According to vdW-DF3-opt1, Ag₆Al₂La (P4/mmm, tetragonal) has a density of states within about 0.4 eV of the Fermi level of 0.440 states/eV per atom.
At the hybrid DFT (HSE06) level, the Mn(Ti) defect in Co₃NiTi₂ (R3̄m, rhombohedral) (1 in 8) (remark: doubtful: the cells may be in different spin or electronic states, so their differences needn't come from the stated change) shows a density of states within about 0.4 eV of the Fermi level of 0.479 states/eV per atom.